Calculated properties

| compound | symmetry | system | theory | remark | result |
|---|---|---|---|---|---|
| free pair of neutral neon atoms | - | lowest electronic state found, head-on collision, by centre-of-mass energy | scalar-relativistic MP2 | the same calculation in r2SCAN missed its lab check on noble gases' repulsion below 80 eV | distance of closest approach at 1000 eV 0.3081 angstrom; distance of closest approach at 3000 eV 0.1763 angstrom |
| reaction Nb(SH)$_{5}$(g) + e⁻ → Nb(SH)$_{4}$⁻(g) + SH(g) | - | - | PBE0-D3(BJ)//ωB97X-D3(BJ) | not checked against measurements; a ground state's spin is unsure | thermodynamic energy threshold E$_{thr}$ at 0 K 0.18 eV |
| diamond cubic Si | Fd-3m | Ge on Si's site next to interstitial H, charge 0, spin 1/2, about C3v symmetry, nucleus: Si with 4 Si at 2.34 to 2.36 Å, 5.66 Å from the atom with the most spin, mean of 3 alike | DD-PBE0 on HSE06 geometries | this charge is never the stable one; probably depends on the cell's size; the isotropic part lacks core polarization | Si-29 contact hyperfine constant -29.1 MHz; ²⁹Si anisotropic hyperfine parameter b (with A∥ = a + 2b) -0.91 MHz |
| bare molybdenum(110) | - | reaction MoO2Cl2 → MoO2Cl* + Cl* at a full inhibitor layer of 1,2,4-triazole (bound by triazole → C2H3N3*; 2.6 per nm²), less one molecule per cell,, 1.54 nm² cell, gas at 10 Pa | transition-state theory on rev-vdW-DF2//r²SCAN+rVV10 | not checked against measurements; an upper limit; with estimated vibrations | log10 of net reaction events per site per second at 250 °C, disregarding competing reactions 4.2; log10 of net reaction events per site per second at 400 °C, disregarding competing reactions 4.2; log10 of net reaction events per site per second at 550 °C, disregarding competing reactions 4.1 |
| gas-phase dissociation TaCl4(OiPr)⁺ → TaCl4 + OiPr⁺ (rearranged) | - | - | ωB97M-V//ωB97X-D3(BJ) | not checked against measurements | dissociation energy D_0 0.04 eV |
| amorphous AlOF | - | reaction Al* + 3 F* + 2 CO(g) → Al vacancy + AlF3(CO)2(g) at a top Al atom (originally bonded to 4 F and 2 O), in a rebuilt form of the surface, 1.39 nm² cell | rev-vdW-DF2//r²SCAN+rVV10 | not checked against measurements; one site of one small amorphous model | net reaction energy per atom removed 3.69 eV |
| α-cristobalite SiO$_{2}$(101) surface with a single-silanol density of 4.9 nm⁻² | - | reaction O-WF5* + NH3 → O-WF4(NH2)* + HF (co-reactant's ligand exchange; following O-H* + WF6 → O-WF5* + HF; the grafted W is bonded to one O of the surface), 1.63 nm² cell | transition-state theory on r²SCAN+rVV10 | this method missed its lab check on barriers; a higher saddle may lie on the way; a lower path may exist; the products lie above the transition state | log₁₀ of the first-order rate constant for reaction from the adsorbed state, in s⁻¹, at 300 °C 3.0; log₁₀ of the first-order rate constant for reaction from the adsorbed state, in s⁻¹, at 400 °C 4.4 |
| aqueous cleavage of the B-O bond of B(OH)2-OSi(OH)3 (a cluster model of borosilicate glass) by NH2OH (by its O) | - | 3 further explicit waters, etchant at 1 mol/L, associative path | ωB97M-V/SMD//B3LYP-D4 | this method missed its lab check | electronic energy of the reactant complex relative to the isolated reactants -52.9 kJ/mol; electronic energy of the B–O bond-forming first transition state with respect to the separated reactants -33.7 kJ/mol; first-intermediate (adduct) electronic energy relative to the free reactants -69.0 kJ/mol; electronic energy of TS2 (H transfer) relative to the separated reactants -13.1 kJ/mol; electronic energy of the second intermediate (adduct) relative to the isolated reactants -16.9 kJ/mol; electronic energy of the boron–oxygen bond cleavage transition state (TS3) referenced to the infinitely separated reactants -15.9 kJ/mol |
| gas-phase reaction [Ga(vinyl)3]2 → 2 Ga(vinyl)3 | - | - | PBE0-D3(BJ) | not checked against measurements; the dimer is a loose pair | dissociation enthalpy at 298 K 64.8 kJ/mol; ΔS of reaction at T = 298 K and p = 1 bar 180 J/(mol K) |
| reaction BCl$_{3}$(OH$_{2}$)(g) + e⁻ → BCl$_{3}$⁻(g) + H$_{2}$O⁺(g) + e⁻ | - | - | CCSD(T)//ωB97X-D3(BJ) | not checked against measurements | thermodynamic energy threshold E$_{thr}$ at 0 K 12.24 eV |
| short-circuited Pt(110)/Hf$_{0.5}$Zr$_{0.5}$O$_{2}$(001)/Pt(110) capacitor with a polar Pca2_1 film | - | 8 cation planes thick, ordered alloy, fcc Pt strained to fit the film, abrupt single-domain model, polarization counted from cubic fluorite, at the interface that the polarization points toward | r²SCAN+rVV10 | not checked against measurements; the electrode is strained by up to 5.7%; an electrode reconstructed; the film reconstructed here | out-of-plane separation Δz between the film's outermost cations and the electrode's terminating plane 2.31 angstrom; buckling of the interfacial electrode plane 0.53 angstrom; areal charge density σ of the nearer electrode half from Bader analysis -2.64 e/nm²; mean QTAIM charge of the outermost O atoms in the film -1.22 e; largest outward offset of the film's O from its terminal cation layer 0.55 angstrom |
| zinc selenide | - | Si$_{Se}$ defect | DD-RSH-CAM | - | nearest-neighbour distance d$_{NN}$ of Si (neighbour: Zn), charge 0 2.39 angstrom; distance of the Si atom from the lattice site, charge 0 0.09 angstrom; nearest-neighbour distance d$_{NN}$ of Si (neighbour: Zn), charge -1 2.33 angstrom; distance of the Si atom from the lattice site, charge -1 0.10 angstrom; nearest-neighbour distance d$_{NN}$ of Si (neighbour: Zn), charge -2 2.30 angstrom; distance of the Si atom from the lattice site, charge -2 0.05 angstrom |
| reduced-density amorphous InGaZnO$_{4}$ (ρ = 5.53 g cm⁻³) | - | O atom (bonded to 2 In and 1 Ga at 1.88 to 2.16 Å), defect-free, quenched sample 8 | HSE06 on r²SCAN geometries | such values missed their lab check; a learned potential made the glass | nuclear quadrupole coupling constant C_Q of ¹⁷O 7.10 MHz |
| amorphous Si3N4 with 4.3 NH2 and 4.3 NH per nm² | - | reaction RuCpEt(CO)2 → Ru(C5H5)Et(CO)* + CO (RuCpEt(CO)2 = dicarbonyl(cyclopentadienyl)(ethyl)ruthenium), 1.16 nm² cell | optB88-vdW//r²SCAN+rVV10 | not checked against measurements; its edge-sharing tetrahedra may be unusually reactive; one patch of a glass that a learned potential made; the slab has a lower form | reaction energy with the products still adsorbed, referenced to the separated reactants 0.24 eV; overall energy change of reaction from isolated reactants to isolated products 0.59 eV; energy of desorption of the volatile product 0.35 eV |
| β-gallium oxide | C2/m | C$_{O}$ defect, on the O site with 3 Ga neighbours at a mean 1.91 Å, net spin 0 μB at charge +4 and 1 μB at charge +3, in a metastable form at charge +4 | DD-r²SCAN | it has rearranged away from the named sites; one charge is never the lowest (negative U); an unsure charge correction; such values missed their lab check | full width at half maximum of the emission band at 0 K for electron capture at charge +4 0.56 eV |
| gas-phase reaction Sn(iPr)(NMe2)3 + H2O → Sn(iPr)(NMe2)2(OH) + HNMe2 | - | - | transition-state theory on ωB97M(2)//PBE0-D3(BJ) | not checked against measurements; the reactants first form a complex; the barrier from the reactants' complex may be much higher | log10 of the effective first-order rate constant in s⁻¹ for 100 Pa of coreactant at 200 °C 1.5; log10 of the effective first-order rate constant in s⁻¹ for 100 Pa of coreactant at 300 °C 1.7; log10 of the effective first-order rate constant in s⁻¹ for 100 Pa of coreactant at 400 °C 1.9 |
| second intermediate in the aqueous oxidation of the Ge-Si bond of Ge(SiH3)(OH)2-SiH3 (a cluster model of SiGe) by H2O2 with H3O⁺ | - | 3 further explicit waters, etchant at 1 mol/L, its parts already together, multistep oxidation; at this point: with the bond broken and nothing in its place | B3LYP-D4/C-PCM | - | length of the Ge–Si bond to the leaving group 4.429 angstrom |
| Mg-doped anatase TiO$_{2}$ with 1 Mg substituting for Ti and 1 oxygen vacancy per 16 formula units | - | lowest arrangement found, stress-free, space group Pm | GGA-PBEsol | not checked against measurements | lowest Γ-point optical phonon frequency (47-atom cell, no LO-TO splitting) 56 cm^-1; ω$_{max}$(Γ) (optical modes, 47-atom cell, no LO-TO splitting) 921 cm^-1 |
| clean W(110) vs. a-Si$_{3}$N$_{4}$, σ(NH$_{2}$) = 4.3 nm⁻², σ(NH) = 4.3 nm⁻² | - | initial uptake of tetrakis(dimethylamido)molybdenum after the inhibitor (dimethylamino)trimethylsilane (100 Pa; a full layer wherever it stays), precursor at 10 Pa | transition-state theory on rev-vdW-DF2//r²SCAN+rVV10 (no better than guessing on published processes) | this method missed its lab check on sticking probabilities; first steps on ideal surfaces, not a film's selectivity; one patch of a glass that a learned potential made; the reference surface relaxed to a lower form; the slab has a lower form; this approach missed its lab check on selectivity; uptake on W(110) may be too high | base-10 logarithm of the uptake rate on W(110) relative to Si$_{3}$N$_{4}$ at 150 °C -15.1; base-10 logarithm of the uptake rate on W(110) relative to Si$_{3}$N$_{4}$ at 250 °C -12.8; base-10 logarithm of the uptake rate on W(110) relative to Si$_{3}$N$_{4}$ at 350 °C -11.3 |
| germanium | Fd$\bar{3}$m | γ-line for a rigid shift of 1/2[1$\bar{1}$0] on the (111) plane, in the glide set | PBEsol on r²SCAN geometries | not checked against measurements | unstable stacking-fault energy, relaxed only along the normal 3281 mJ/m² |
| monoclinic HfO2 | P21/c | C on O's site next to Mg on Hf's site, charge +2, on the O site with 3 Hf at 2.04 to 2.14 Å | r²SCAN | - | Bader charge of one O atom 1.5 Å from the defect center -1.31 e; Bader charge of one O atom 1.7 Å from the defect center -1.30 e; Bader charge of one O atom 2.3 Å from the defect center -1.40 e; Bader charge of one O atom 2.7 Å from the defect center -1.40 e; Bader charge of one Hf atom 2.9 Å from the defect center 2.62 e; Bader charge of one O atom 3.0 Å from the defect center -1.38 e |
| aqueous cleavage of the Si-N bond of Si(SiH3)2(NH2)-NHSiH3 (a cluster model of silicon-rich nitride) by acid hydrolysis with H3O⁺ | - | 3 further explicit waters, etchant at 1 mol/L, associative path | LC-ωPBE-D3(BJ)/SMD//B3LYP-D4 | this method missed its lab check | ΔG of the reactant complex vs. separated reactants (25 °C) -8.8 kJ/mol; ΔG at 25 °C from the separated reactants to the first transition state (Si–O bond formation with hydrogen transfer) 9.3 kJ/mol; relative free energy ΔG of the adduct IM1 at 25 °C (separated reactants taken as zero) 9.3 kJ/mol; free energy at 25 °C of the second activated complex (2 hydrogen transfers) relative to the sum of the individual reactant free energies 19.3 kJ/mol; relative Gibbs energy of the adduct INT2 (25 °C, separated reactants as zero) -29.8 kJ/mol; relative free energy of the product complex (PC) at 25 °C, with the sum of the isolated reactants set to zero -19.9 kJ/mol |
| H at an interstitial site in amorphous In-Zn oxide (In:Zn = 1:3 at. ratio) | - | - | r²SCAN | a learned potential made the glass; not checked against measurements; the RPA puts such levels lower in energy; some of its traps are shallow in r2SCAN, and may ionise in a larger cell | standard deviation over sites of the Fermi level at which charge states +1 and -1 have equal formation energy 0.19 eV; standard deviation over sites of the transition level ε(+1/-1), including any exothermic hop at each charge 0.20 eV; site-to-site standard deviation of the charge transition level ε(+1/-1) with the -1 state restricted to the hydride 0.16 eV |
| gaseous CrO2(OH)⁺ | - | cation of: hydroxodioxochromium | ωB97M-V//ωB97X-D3(BJ) | - | 2S+1 (ground state) 1 |
| gas-phase oxidative addition MoCp2 + H2 → MoH2Cp2 | - | - | ωB97M-V//ωB97X-D3(BJ) | this method missed its lab check on activation energies | enthalpic barrier at 298 K from infinitely separated reactants along the triplet reaction path 80.5 kJ/mol |
| O-vacancy defect in an a-In-Zn-O film composition of In:Zn = 1:5 (atomic) | - | 150-atom sample no. 1, Fermi level at the conduction band minimum, against ½O2 | HSE06 | a learned potential made the glass; not checked against measurements; corrected for the glass's own relaxation | lowest defect formation energy over all sites, charge state +2 1.82 eV |
| the gas-phase reaction Ir(acac)(cod) → Ir(acac) + cod | - | acac: acetylacetonato, cod: 1,5-cyclooctadiene | PBE0-D3(BJ) | - | shortest Ir-C distance to the leaving ligand in the reactant 2.080 angstrom; longest Ir-C bond length to the leaving ligand in the reactant 2.093 angstrom; Σ(Wiberg-Mayer bond orders) to the leaving ligand 2.37; Bader charge of the leaving ligand in the reactant -0.17 e; vertical electronic dissociation energy (unrelaxed fragments) 676 kJ/mol |
| 4H-silicon carbide | - | V$_{C}$ defect, on the quasi-cubic site of C, net spin 1 μB at charge -1 and 0 μB at charge -2 | r²SCAN | one charge is never the lowest (negative U); this level is far from its measurements | mass-weighted displacement ΔQ between charge states -1 and -2 2.31 amu^½ Å; max. atomic displacement, -1/-2 0.34 angstrom |
| t-HfO$_{2}$:Pb (P42/nmc) with 6.25% Pb on the cation sublattice and 3.12% charge-compensating V_O on the O sublattice | - | stress-free, one quasi-random Hf30Pb2O62 cell | LDA | not checked against measurements; the tetragonal cell is distorted, and is tetragonal only on average | calculated band-gap energy (counting any defect levels) 3.4 eV |
| Ba$_{3}$Cd$_{2}$Sb$_{4}$ | C2/m | r2SCAN structure, axes b < c < a | r²SCAN+SOC + Boltzmann transport with a constant mean free path | not checked against measurements; without dispersion, so weakly bound layers or chains may lie too far apart; its Fermi surface is small, so slight doping could change this greatly | [ρ(B) − ρ(0)]/ρ(0) (orbital, B ⊥ J, mean of three axes, Bλ = 100 T nm) 6.1 %; [ρ(B) − ρ(0)]/ρ(0) (orbital, B ⊥ J, mean of three axes, Bλ = 1000 T nm) 190 %; relative resistivity change from orbital motion in a longitudinal magnetic field, averaged over three axes at Bℓ = 100 T nm 2.3 %; relative resistivity change from orbital motion in a longitudinal magnetic field, averaged over three axes at Bℓ = 1000 T nm 31 % |
| Ru | P63/mmc | free-standing 0.64 nm thick (0001) film, 3 atomic layers, with 7.9 O atoms/nm² adsorbed in an ordered layer on the top face | PBEsol on rescaled r²SCAN geometries | not checked against measurements | energy of adsorption per oxygen atom from 1/2 O$_{2}$, negative when bound, neglecting zero-point vibrations -2.77 eV |
| Zr-substituted perovskite BaTiO$_{3}$ (5 Zr on Ti sites per 8 formula units) | - | one quasi-random cell, stress-free, space group Pm, pseudocubic axes a ≤ b ≤ c | LDA | not checked against measurements; functionals give different space groups; includes local shifts around the defects | mean polar off-centring of titanium along the a axis 0.000 angstrom; average Ti polar off-centering along b 0.102 angstrom; average Ti polar off-centering along c 0.103 angstrom |